wurtzite GaN in P63mc, Mg on Ga's site next to Mn on Ga's site, charge -1, spin 2, about Cs symmetry, nucleus: Ga with 4 N at 1.92 to 1.96 Å, 3.21 Å from the atom with the most spin, mean of 2 alike by HSE06 hybrid DFT (remark: the isotropic part lacks core polarization) => isotropic ⁶⁹Ga hyperfine coupling a 10.4 MHz, axial ⁶⁹Ga hyperfine coupling b (A∥ = a + 2b) 0.72 MHz
beta-Ga₂O₃ in No. 12, Ca–Al complex (Ca_Ga–Al_Ga), charge +1, spin 1, on the Ga site with 6 O at a mean 2.00 Å and the Ga site with 6 O at a mean 2.00 Å, about C1 symmetry, nucleus: Ga with 4 O at 1.80 to 1.92 Å, 3.86 Å from the atom with the most spin by DD-PBE0 on HSE06 geometries (remark: the isotropic part lacks core polarization) => isotropic ⁶⁹Ga hyperfine coupling a -36.3 MHz, axial ⁶⁹Ga hyperfine coupling b (A∥ = a + 2b) 0.96 MHz
zinc-blende GaP, Ga-on-P antisite defect (Ga_P), charge -1, spin 1/2, about Cs symmetry, nucleus: Ga with 4 P at 2.36 Å, 6.01 Å from the atom with the most spin, mean of 2 alike by PBEsol on HSE06 geometries (remark: the isotropic part lacks core polarization) => isotropic ⁶⁹Ga hyperfine coupling a 47.2 MHz, axial ⁶⁹Ga hyperfine coupling b (A∥ = a + 2b) 5.53 MHz
zinc-blende AsGa in No. 216, Sn–O complex (Sn_Ga–O_As), charge +1, spin 1/2, about C3v symmetry, nucleus: Ga with 4 As at 2.44 to 2.47 Å, 4.15 Å from the atom with the most spin, mean of 3 alike by r2SCAN on HSE06 geometries (remark: this charge is never the stable one; the isotropic part lacks core polarization; in a test radical the isotropic part was over 25% off the all-electron value) => isotropic ⁶⁹Ga hyperfine coupling a 23.3 MHz, axial ⁶⁹Ga hyperfine coupling b (A∥ = a + 2b) 6.82 MHz